First-principles data

According to r²SCAN, Mg3Rh3Ge in R-3m has a weight loss as magnesium in the first decomposition step of 5.4 %. At the r²SCAN level, Mg4Rh3Ag in R-3m shows a weight loss as magnesium in the first decomposition step of 1.9 %.